Relaxed structures from a DFT study of Zn on Ga's site at the Ga core of the 90° Shockley partial in GaSb (F-43m)

They can include metastable forms and reference structures, such as a clean host or a free molecule. Learned potentials proposed many of the starting structures, and made any amorphous part.

The defect in the dipole's cell (Ga287Sb288Zn, net moment 0.9 μB), relaxed in r2SCAN:
576
Lattice="21.2393 -21.3152 0.0118 23.7565 21.3152 -0.032 0 0 17.3492" pbc="T T T"
Sb 22.12 -18.207 0.013
Ga 24.598 -17.311 0.012
Sb 24.488 -14.654 0.008
Sb 16.973 -14.635 0.012
Ga 19.483 -13.747 0.013
Ga 26.955 -13.722 0.002
Sb 11.882 -11.089 0.024
Sb 19.443 -11.085 0.011
Sb 26.919 -11.08 0
Ga 21.953 -10.205 0.007
Sb 29.426 -7.569 -0.003
Sb 21.983 -7.545 0.008
Ga 24.49 -6.657 0.003
Ga 31.917 -6.706 0.017
Ga 9.312 -6.61 0.024
Ga 16.981 -6.641 0
Sb 31.965 -4.055 0.017
Sb 17.106 -3.979 -0.001
Sb 24.609 -3.995 0.003
Sb 9.227 -3.943 0.028
Ga 4.142 -3.106 0.016
Ga 19.654 -3.109 0
Ga 27.119 -3.099 -0.005
Sb 20.01 -0.461 0.001
Ga 1.23 0.449 0.033
Sb 22.857 3.103 -0.004
Sb 38.35 3.064 0.006
Sb 15.523 3.227 -0.004
Ga 25.38 4.011 -0.004
Ga 40.847 4.02 -0.01
Ga 17.999 4.054 -0.001
Sb 33.099 6.608 0.024
Sb 18.069 6.686 0.004
Sb 25.502 6.669 -0.002
Ga 35.629 7.531 -0.005
Ga 20.552 7.564 -0.003
Ga 28.023 7.55 0.002
Sb 13.124 10.177 -0.017
Sb 20.575 10.211 0.001
Sb 28.065 10.215 -0.001
Ga 15.608 11.041 0.025
Ga 23.061 11.108 -0.007
Ga 30.583 11.104 0.014
Sb 23.022 13.764 -0.01
Sb 30.561 13.774 -0.003
Ga 18.053 14.571 -0.015
Ga 25.514 14.656 -0.012
Sb 25.403 17.314 -0.021
Ga 20.401 18.182 -0.017
Sb 3.771 -0.449 0.096
Ga 8.608 0.42 0.076
Ga 33.074 3.914 0.07
Sb 15.582 13.678 0.067
Ga 34.464 -3.263 0.188
Ga 14.949 0.666 0.334
Sb 34.984 -0.683 0.695
Ga 12.666 0.657 1.357
Sb 37.624 -0.658 1.919
Sb 13.206 -3.824 2.048
Sb 11.877 3.154 2.019
Sb 30.627 -11.106 2.147
Ga 13.177 -6.507 2.09
Ga 15.824 -3.053 2.134
Sb 31.103 -0.499 2.122
Ga 26.277 0.46 2.093
Ga 42.514 0.472 2.14
Ga 7.036 4.048 2.122
Ga 14.294 4.136 2.131
Ga 9.417 7.579 2.102
Ga 24.119 18.193 2.148
Sb 18.388 -18.192 2.179
Ga 20.879 -17.292 2.182
Sb 20.751 -14.64 2.177
Sb 28.188 -14.628 2.153
Ga 15.657 -13.788 2.181
Ga 23.245 -13.756 2.174
Sb 15.649 -11.099 2.173
Sb 23.2 -11.1 2.171
Ga 33.126 -10.293 2.16
Ga 18.174 -10.202 2.181
Ga 25.689 -10.205 2.172
Ga 10.624 -10.145 2.195
Sb 33.113 -7.666 2.166
Sb 25.713 -7.553 2.171
Sb 18.208 -7.529 2.189
Sb 10.639 -7.449 2.189
Ga 20.736 -6.656 2.178
Ga 28.207 -6.676 2.162
Sb 5.445 -3.97 2.19
Sb 20.862 -3.992 2.186
Sb 28.302 -4.019 2.163
Ga 38.003 -3.273 2.168
Ga 30.795 -3.158 2.188
Ga 23.388 -3.095 2.169
Sb 16.408 -0.434 2.244
Sb 23.727 -0.445 2.15
Ga 18.895 0.445 2.199
Ga 5.087 0.453 2.247
Sb 4.597 3.097 2.17
Sb 19.153 3.101 2.17
Sb 26.637 3.106 2.152
Ga 36.935 3.865 2.168
Ga 21.647 4 2.168
Ga 29.207 3.969 2.16
Sb 29.297 6.644 2.163
Sb 36.885 6.574 2.157
Sb 14.351 6.75 2.168
Sb 21.765 6.656 2.166
Ga 31.841 7.511 2.206
Ga 16.847 7.554 2.174
Ga 24.262 7.561 2.166
Sb 16.853 10.188 2.189
Sb 24.304 10.221 2.165
Sb 31.871 10.206 2.18
Ga 19.33 11.084 2.171
Ga 26.808 11.115 2.165
Sb 19.289 13.731 2.169
Sb 26.785 13.778 2.16
Ga 21.763 14.634 2.161
Ga 29.294 14.681 2.169
Sb 21.65 17.288 2.15
Sb 23.775 20.852 2.158
Ga 35.587 -6.819 2.276
Ga 7.958 -3.048 2.251
Sb 34.288 3.011 2.292
Sb 35.559 -4.187 2.376
Sb 7.672 -0.376 2.407
Ga 33.548 0.445 2.612
Sb 12.694 -0.414 3.853
Zn 12.023 -2.989 4.24
Sb 41.227 -0.465 4.245
Ga 29.871 0.448 4.242
Ga 38.653 0.453 4.201
Ga 10.681 4.09 4.225
Sb 22.128 -18.204 4.349
Ga 24.605 -17.306 4.349
Sb 24.48 -14.657 4.343
Sb 16.97 -14.648 4.343
Ga 19.482 -13.758 4.344
Ga 26.959 -13.771 4.336
Sb 19.445 -11.097 4.342
Sb 26.905 -11.125 4.336
Ga 29.387 -10.258 4.321
Ga 21.954 -10.214 4.34
Ga 14.393 -10.14 4.33
Sb 21.987 -7.555 4.339
Sb 29.38 -7.624 4.33
Sb 14.4 -7.447 4.304
Ga 31.88 -6.854 4.334
Ga 24.488 -6.658 4.336
Sb 31.881 -4.236 4.331
Sb 24.608 -4.001 4.332
Ga 19.605 -3.087 4.348
Ga 27.111 -3.109 4.328
Sb 27.383 -0.454 4.303
Ga 1.252 0.458 4.328
Sb 15.452 3.109 4.277
Sb 22.869 3.103 4.332
Sb 38.319 3.098 4.32
Sb 8.209 3.21 4.322
Ga 17.934 3.987 4.334
Ga 25.394 4.005 4.323
Ga 40.843 4.008 4.307
Sb 18.041 6.641 4.341
Sb 10.655 6.724 4.257
Sb 25.515 6.669 4.328
Ga 20.529 7.533 4.334
Ga 35.629 7.517 4.336
Ga 13.128 7.59 4.336
Ga 28.037 7.561 4.327
Sb 13.117 10.215 4.341
Sb 20.562 10.185 4.334
Sb 28.085 10.233 4.328
Ga 23.047 11.093 4.334
Ga 30.607 11.144 4.338
Sb 23.011 13.749 4.33
Sb 30.616 13.828 4.329
Ga 18.053 14.593 4.348
Ga 25.502 14.641 4.327
Sb 25.383 17.298 4.319
Ga 20.408 18.198 4.314
Sb 11.883 -11.097 4.355
Ga 16.947 -6.597 4.353
Ga 9.371 -6.476 4.359
Sb 39.215 -4.074 4.362
Sb 17.031 -3.924 4.361
Sb 9.411 -3.782 4.364
Ga 4.115 -3.122 4.352
Sb 3.76 -0.461 4.35
Sb 19.985 -0.44 4.419
Ga 15.133 0.444 4.382
Ga 22.534 0.452 4.358
Sb 30.435 3.064 4.357
Sb 33.093 6.598 4.406
Ga 15.618 11.026 4.366
Sb 15.601 13.654 4.407
Ga 34.29 -3.291 4.542
Ga 33.057 3.902 4.466
Ga 8.8 0.638 4.669
Sb 33.802 -0.697 5.066
Ga 11.101 0.627 5.668
Sb 31.15 -0.672 6.262
Sb 13.197 -3.84 6.444
Sb 37.666 -0.505 6.433
Ga 42.493 0.457 6.419
Sb 11.833 3.125 6.375
Ga 9.427 7.568 6.443
Sb 18.36 -18.204 6.513
Ga 20.859 -17.307 6.516
Sb 20.739 -14.651 6.517
Sb 28.187 -14.619 6.52
Ga 23.236 -13.769 6.515
Ga 15.704 -13.736 6.51
Sb 15.673 -11.065 6.493
Sb 23.188 -11.112 6.512
Sb 30.63 -11.109 6.487
Ga 33.117 -10.259 6.521
Ga 10.624 -10.152 6.522
Ga 18.194 -10.191 6.508
Ga 25.678 -10.222 6.502
Sb 25.695 -7.572 6.506
Sb 33.108 -7.631 6.53
Sb 10.638 -7.458 6.516
Sb 18.226 -7.528 6.501
Ga 20.75 -6.656 6.506
Ga 28.188 -6.714 6.501
Ga 13.173 -6.518 6.503
Sb 28.252 -4.07 6.503
Sb 5.416 -4.004 6.519
Sb 20.875 -3.997 6.499
Ga 30.741 -3.273 6.479
Ga 37.961 -3.171 6.51
Ga 7.918 -3.076 6.484
Ga 23.401 -3.101 6.502
Sb 23.75 -0.453 6.514
Ga 26.258 0.477 6.493
Sb 4.597 3.113 6.507
Sb 19.128 3.087 6.506
Sb 26.618 3.121 6.503
Ga 14.311 4.001 6.462
Ga 21.637 3.985 6.498
Ga 29.168 4.007 6.496
Ga 37.04 3.993 6.527
Ga 7.049 4.06 6.516
Sb 21.758 6.647 6.502
Sb 14.333 6.652 6.484
Sb 29.282 6.671 6.505
Sb 36.951 6.662 6.502
Ga 16.82 7.522 6.511
Ga 24.26 7.545 6.497
Ga 31.818 7.55 6.542
Sb 16.843 10.164 6.533
Sb 24.3 10.206 6.5
Sb 31.862 10.23 6.515
Ga 19.326 11.056 6.503
Ga 26.805 11.095 6.498
Sb 19.298 13.702 6.501
Sb 26.773 13.757 6.494
Ga 21.762 14.642 6.497
Ga 29.279 14.651 6.491
Sb 21.654 17.301 6.488
Ga 24.126 18.205 6.488
Sb 23.801 20.868 6.463
Ga 35.595 -6.807 6.58
Sb 35.566 -4.175 6.649
Ga 15.776 -3.021 6.562
Sb 7.346 -0.448 6.604
Ga 18.666 0.445 6.579
Ga 4.87 0.453 6.55
Sb 34.52 3.064 6.636
Sb 16.066 -0.355 6.722
Ga 35.239 0.491 6.945
Sb 11.069 -0.423 8.194
Ga 11.743 -3.026 8.537
Ga 30.136 0.45 8.544
Sb 14.444 -7.513 8.638
Sb 27.55 -0.458 8.594
Sb 41.386 -0.467 8.626
Ga 38.903 0.437 8.553
Sb 30.473 3.093 8.636
Ga 10.693 4.077 8.555
Sb 10.647 6.707 8.609
Ga 13.132 7.548 8.649
Sb 22.12 -18.207 8.686
Ga 24.598 -17.311 8.685
Sb 24.487 -14.654 8.682
Sb 16.973 -14.635 8.684
Ga 19.483 -13.747 8.687
Ga 26.955 -13.723 8.676
Sb 11.882 -11.09 8.694
Sb 19.443 -11.085 8.683
Sb 26.919 -11.081 8.674
Ga 14.407 -10.188 8.67
Ga 21.953 -10.205 8.681
Ga 29.411 -10.214 8.656
Sb 29.426 -7.568 8.67
Sb 21.983 -7.545 8.681
Ga 24.49 -6.657 8.677
Ga 31.916 -6.706 8.691
Ga 9.311 -6.612 8.686
Ga 16.981 -6.642 8.676
Sb 31.965 -4.055 8.69
Sb 39.206 -4.103 8.655
Sb 17.106 -3.98 8.665
Sb 24.609 -3.995 8.676
Sb 9.221 -3.946 8.684
Ga 4.141 -3.105 8.696
Ga 19.654 -3.11 8.676
Ga 27.119 -3.099 8.669
Sb 20.008 -0.461 8.672
Ga 8.603 0.422 8.746
Ga 1.234 0.45 8.706
Ga 22.52 0.456 8.658
Sb 8.271 3.102 8.657
Sb 22.856 3.103 8.671
Sb 38.35 3.064 8.68
Sb 15.521 3.227 8.674
Ga 33.074 3.913 8.744
Ga 25.379 4.011 8.671
Ga 40.847 4.021 8.664
Ga 17.997 4.051 8.674
Sb 33.099 6.607 8.698
Sb 18.068 6.685 8.68
Sb 25.501 6.668 8.673
Ga 28.023 7.55 8.677
Ga 35.628 7.53 8.669
Ga 20.552 7.563 8.672
Sb 13.123 10.177 8.658
Sb 20.574 10.21 8.677
Sb 28.065 10.214 8.674
Ga 15.608 11.041 8.7
Ga 23.061 11.108 8.668
Ga 30.583 11.103 8.686
Sb 15.582 13.678 8.742
Sb 23.022 13.764 8.666
Sb 30.56 13.773 8.67
Ga 18.053 14.571 8.66
Ga 25.514 14.656 8.664
Sb 25.402 17.314 8.659
Ga 20.401 18.182 8.659
Sb 3.777 -0.447 8.767
Ga 34.464 -3.262 8.862
Ga 14.951 0.663 8.997
Sb 34.984 -0.683 9.369
Ga 12.659 0.65 10.003
Sb 37.623 -0.657 10.593
Sb 13.229 -3.859 10.684
Sb 11.879 3.144 10.698
Sb 28.188 -14.626 10.827
Ga 23.245 -13.756 10.848
Sb 15.652 -11.105 10.847
Sb 23.2 -11.101 10.845
Sb 30.626 -11.105 10.82
Ga 33.125 -10.292 10.835
Ga 25.69 -10.206 10.846
Sb 33.112 -7.665 10.84
Sb 25.714 -7.553 10.844
Ga 28.207 -6.676 10.836
Ga 13.179 -6.548 10.77
Sb 28.302 -4.019 10.837
Ga 38.002 -3.272 10.842
Ga 15.857 -3.052 10.815
Ga 23.393 -3.095 10.843
Sb 31.103 -0.499 10.796
Sb 23.728 -0.445 10.824
Ga 26.278 0.46 10.767
Ga 42.515 0.473 10.813
Sb 4.595 3.098 10.843
Sb 19.15 3.1 10.845
Sb 26.638 3.106 10.826
Ga 36.935 3.863 10.842
Ga 7.033 4.049 10.793
Ga 21.645 3.999 10.843
Ga 29.208 3.969 10.835
Ga 14.29 4.138 10.807
Sb 29.297 6.644 10.837
Sb 36.885 6.573 10.831
Sb 14.352 6.749 10.843
Sb 21.764 6.655 10.841
Ga 9.417 7.581 10.773
Ga 16.846 7.555 10.849
Ga 24.262 7.562 10.841
Sb 24.305 10.222 10.84
Ga 19.33 11.084 10.846
Ga 26.81 11.117 10.84
Sb 19.289 13.731 10.845
Sb 26.788 13.78 10.836
Ga 21.763 14.635 10.836
Ga 29.298 14.683 10.841
Sb 21.649 17.288 10.827
Ga 24.118 18.193 10.825
Sb 23.777 20.853 10.831
Sb 18.388 -18.192 10.853
Ga 20.879 -17.293 10.856
Sb 20.751 -14.64 10.851
Ga 15.659 -13.793 10.855
Ga 10.625 -10.157 10.868
Ga 18.176 -10.206 10.855
Sb 10.637 -7.46 10.853
Sb 18.213 -7.533 10.86
Ga 20.74 -6.658 10.853
Sb 5.458 -3.967 10.869
Sb 20.868 -3.994 10.858
Ga 30.796 -3.158 10.862
Ga 7.972 -3.028 10.898
Sb 16.409 -0.433 10.912
Ga 18.9 0.444 10.873
Ga 5.085 0.453 10.922
Ga 31.841 7.509 10.88
Sb 16.853 10.188 10.864
Sb 31.87 10.204 10.853
Ga 35.586 -6.818 10.95
Sb 34.288 3.01 10.966
Sb 35.559 -4.187 11.05
Sb 7.675 -0.364 11.084
Ga 33.548 0.445 11.286
Sb 12.67 -0.382 12.541
Ga 12.085 -2.981 12.903
Sb 41.227 -0.464 12.919
Ga 29.872 0.447 12.917
Ga 38.653 0.454 12.875
Ga 10.674 4.096 12.895
Sb 10.656 6.728 12.928
Sb 22.127 -18.204 13.024
Ga 24.604 -17.306 13.024
Sb 16.971 -14.65 13.018
Sb 24.48 -14.657 13.017
Ga 19.483 -13.76 13.018
Ga 26.959 -13.771 13.011
Sb 11.883 -11.103 13.03
Sb 19.447 -11.099 13.017
Sb 26.905 -11.125 13.01
Ga 29.387 -10.257 12.994
Ga 14.396 -10.156 13.005
Ga 21.956 -10.216 13.015
Sb 21.989 -7.557 13.014
Sb 29.38 -7.624 13.004
Sb 14.413 -7.464 12.979
Ga 31.88 -6.853 13.008
Ga 24.491 -6.658 13.011
Ga 16.959 -6.607 13.027
Ga 9.393 -6.498 13.033
Sb 31.88 -4.236 13.006
Sb 39.214 -4.073 13.037
Sb 24.611 -4.002 13.006
Sb 17.05 -3.934 13.036
Sb 9.415 -3.787 13.035
Ga 4.119 -3.119 13.027
Ga 19.622 -3.087 13.023
Ga 27.114 -3.109 13.003
Sb 3.758 -0.459 13.025
Sb 27.384 -0.454 12.977
Ga 1.25 0.458 13.002
Ga 22.539 0.453 13.032
Sb 15.44 3.097 12.952
Sb 22.87 3.104 13.007
Sb 30.436 3.063 13.032
Sb 38.319 3.098 12.995
Sb 8.205 3.221 12.997
Ga 17.925 3.98 13.008
Ga 25.395 4.007 12.998
Ga 40.844 4.006 12.982
Sb 18.037 6.635 13.016
Sb 25.517 6.671 13.002
Ga 20.525 7.53 13.008
Ga 35.63 7.513 13.011
Ga 13.128 7.593 13.01
Ga 28.04 7.564 13.001
Sb 13.117 10.217 13.015
Sb 20.561 10.183 13.008
Sb 28.09 10.237 13.003
Ga 15.618 11.028 13.041
Ga 23.046 11.092 13.009
Ga 30.613 11.148 13.012
Sb 23.011 13.749 13.005
Sb 30.623 13.836 13.004
Ga 18.052 14.594 13.022
Ga 25.502 14.642 13.001
Sb 25.387 17.298 12.994
Ga 20.406 18.2 12.989
Sb 19.989 -0.44 13.094
Ga 15.154 0.424 13.062
Ga 33.057 3.9 13.141
Sb 33.093 6.597 13.081
Sb 15.601 13.655 13.081
Ga 34.289 -3.291 13.216
Ga 8.789 0.652 13.357
Sb 33.802 -0.696 13.741
Ga 11.072 0.64 14.368
Sb 31.151 -0.672 14.937
Sb 11.823 3.132 15.046
Sb 37.666 -0.504 15.108
Ga 42.492 0.457 15.094
Ga 14.307 3.998 15.137
Ga 9.426 7.569 15.114
Sb 23.799 20.868 15.137
Sb 18.361 -18.204 15.189
Ga 20.859 -17.307 15.192
Sb 20.739 -14.651 15.192
Sb 28.186 -14.618 15.195
Ga 23.236 -13.769 15.19
Ga 15.706 -13.74 15.185
Sb 15.675 -11.07 15.17
Sb 23.189 -11.112 15.188
Sb 30.63 -11.108 15.161
Ga 33.117 -10.258 15.196
Ga 10.626 -10.162 15.199
Ga 18.196 -10.194 15.183
Ga 25.679 -10.222 15.177
Sb 25.696 -7.572 15.181
Sb 33.108 -7.63 15.205
Sb 10.637 -7.467 15.2
Sb 18.23 -7.531 15.179
Ga 20.754 -6.657 15.181
Ga 28.189 -6.715 15.176
Ga 13.174 -6.55 15.169
Sb 28.253 -4.07 15.179
Sb 5.432 -4.001 15.187
Sb 20.881 -3.999 15.176
Sb 13.219 -3.859 15.154
Ga 30.742 -3.273 15.155
Ga 37.96 -3.17 15.185
Ga 7.934 -3.055 15.19
Ga 23.406 -3.101 15.177
Ga 15.813 -3.013 15.23
Sb 23.752 -0.453 15.189
Ga 4.86 0.45 15.231
Ga 26.259 0.478 15.168
Sb 4.594 3.112 15.183
Sb 19.128 3.089 15.181
Sb 26.619 3.121 15.177
Ga 21.637 3.986 15.172
Ga 29.169 4.007 15.171
Ga 37.041 3.992 15.202
Ga 7.043 4.062 15.193
Sb 14.331 6.649 15.157
Sb 21.758 6.647 15.176
Sb 29.282 6.671 15.18
Sb 36.951 6.661 15.178
Ga 16.817 7.521 15.184
Ga 24.261 7.546 15.171
Ga 31.819 7.549 15.217
Sb 16.842 10.163 15.206
Sb 24.301 10.207 15.174
Sb 31.862 10.23 15.191
Ga 19.325 11.056 15.177
Ga 26.807 11.098 15.173
Sb 19.297 13.702 15.174
Sb 26.777 13.76 15.168
Ga 21.761 14.642 15.171
Ga 29.284 14.654 15.168
Sb 21.653 17.301 15.161
Ga 24.125 18.205 15.16
Ga 35.595 -6.806 15.255
Sb 35.565 -4.175 15.324
Sb 7.339 -0.438 15.286
Ga 18.675 0.447 15.255
Sb 34.521 3.063 15.311
Sb 16.074 -0.351 15.407
Ga 35.239 0.49 15.62
Sb 11.083 -0.415 16.882
Ga 38.903 0.437 17.228
Ga 30.136 0.451 17.219
Ga 10.685 4.083 17.229
Ga 14.407 -10.186 17.343
Ga 29.411 -10.215 17.331
Sb 14.444 -7.509 17.319
Sb 39.206 -4.103 17.329
Ga 11.749 -3.016 17.25
Sb 27.55 -0.457 17.27
Sb 41.386 -0.467 17.301
Ga 22.522 0.456 17.332
Sb 8.267 3.101 17.331
Sb 30.473 3.093 17.311
Sb 10.645 6.711 17.283
Ga 13.132 7.547 17.322
